{"compound": "diamond cubic Si", "space_group": "Fd-3m", "system": "As on Si's site next to Zn on Si's site, charge +1, spin 1, about C3v symmetry, nucleus: Si with 4 Si at 2.36 to 2.37 Å, 5.94 Å from the atom with the most spin, mean of 6 alike", "method": "DD-PBE0 on HSE06 geometries", "remark": "the ground state is unsure; probably depends on the cell's size; the isotropic part lacks core polarization", "isotropic HFCC of ²⁹Si [MHz]": -3.22, "anisotropic ²⁹Si hyperfine constant b (A∥ = a + 2b) [MHz]": -2.09}
{"compound": "quartz (SiO2)", "space_group": "P3221", "system": "complex formed by C substituting for Si and an O self-interstitial, charge +1, spin 1/2, about C1 symmetry, nucleus: Si with 4 O at 1.60 to 1.61 Å, 3.51 Å from the atom with the most spin", "method": "r²SCAN on HSE06 geometries", "remark": "the isotropic part lacks core polarization", "isotropic HFCC of ²⁹Si [MHz]": 0.40, "anisotropic ²⁹Si hyperfine constant b (A∥ = a + 2b) [MHz]": -0.33}
{"compound": "4H-SiC", "system": "complex formed by B substituting for C and the O interstitial, 4H polytype, charge 0, spin 1/2, on the hexagonal site of C, about Cs symmetry, nucleus: Si with 3 C at 1.87 to 1.89 Å and 1 B at 1.89 Å, 1.89 Å from the atom with the most spin, mean of 2 alike", "method": "PBEsol on HSE06 geometries", "remark": "this charge is never the stable one; the isotropic part lacks core polarization", "isotropic HFCC of ²⁹Si [MHz]": 14.2, "anisotropic ²⁹Si hyperfine constant b (A∥ = a + 2b) [MHz]": 0.58}
{"compound": "Si2N2O", "space_group": "Cmc21", "system": "complex formed by a vacant N site and a vacant Si site, charge 0, spin 1/2, about C1 symmetry, nucleus: Si with 1 O at 1.63 Å and 3 N at 1.72 to 1.73 Å, 1.72 Å from the atom with the most spin, mean of 2 alike", "method": "r²SCAN on HSE06 geometries", "remark": "the isotropic part lacks core polarization", "isotropic HFCC of ²⁹Si [MHz]": 32.8, "anisotropic ²⁹Si hyperfine constant b (A∥ = a + 2b) [MHz]": -0.61}
{"compound": "beta-Si3N4", "system": "complex formed by antisite Si on the N sublattice and the O interstitial, charge 0, spin 1/2, on the N site with 3 Si at a mean 1.74 Å, about C1 symmetry, nucleus: Si with 1 O at 1.65 Å and 3 N at 1.70 to 1.81 Å, 2.64 Å from the atom with the most spin", "method": "HSE06", "remark": "this charge is never the stable one; the isotropic part lacks core polarization", "isotropic HFCC of ²⁹Si [MHz]": 5.57, "anisotropic ²⁹Si hyperfine constant b (A∥ = a + 2b) [MHz]": -2.61}
{"compound": "monoclinic HfO2", "space_group": "P21/c", "system": "complex formed by Si substituting for Hf and a vacant O site, charge +1, spin 1/2, on the O site with 3 Hf at a mean 2.08 Å, about C1 symmetry, nucleus: Si with 4 O at 1.67 to 1.72 Å, part of the defect, 3.33 Å from the atom with the most spin", "method": "r²SCAN on HSE06 geometries", "remark": "this charge is never the stable one; the isotropic part lacks core polarization", "isotropic HFCC of ²⁹Si [MHz]": 0.70, "anisotropic ²⁹Si hyperfine constant b (A∥ = a + 2b) [MHz]": -0.37}
{"compound": "zinc-blende SiGe", "system": "complex formed by P substituting for Ge and a vacant Si site, an ordered alloy, charge -2, spin 1/2, about Cs symmetry, nucleus: Si with 4 Ge at 2.40 to 2.41 Å, 6.22 Å from the atom with the most spin, mean of 2 alike", "method": "r²SCAN on HSE06 geometries", "remark": "the isotropic part lacks core polarization", "isotropic HFCC of ²⁹Si [MHz]": -8.68, "anisotropic ²⁹Si hyperfine constant b (A∥ = a + 2b) [MHz]": -0.96}